Within DD-PBE0 on HSE06 geometries, a lanthanum-for-hafnium substitution complexed with an yttrium-for-hafnium substitution in monoclinic HfO2 in P21/c (charge -1, spin 1/2, about C1 symmetry, nucleus: La with 7 O at 2.24 to 2.44 Å, part of the defect, 2.3 Å from the atom with the most spin) (remark: this charge is never the stable one) is found to have a spin density integrated over the atom's Voronoi cell of 0.033 electrons.

A magnesium-for-silicon substitution complexed with a vanadium-for-silicon substitution in 4H-SiC (4H polytype, charge -2, spin 1/2, on the quasi-cubic site of Si and the quasi-cubic site of Si, about C1 symmetry, nucleus: Si with 4 C at 1.82 to 1.90 Å, 3.05 Å from the atom with the most spin) was studied in r²SCAN on HSE06 geometries, where its spin density integrated over the atom's Voronoi cell equals 0.005 electrons.

Within PBEsol on HSE06 geometries, a tantalum-for-zirconium substitution complexed with an yttrium-for-zirconium substitution in monoclinic ZrO2 (charge -1, spin 1/2, about C1 symmetry, nucleus: Y with 7 O at 2.18 to 2.37 Å, part of the defect, 3.34 Å from the atom with the most spin) is found to have a spin density integrated over the atom's Voronoi cell of 0.001 electrons.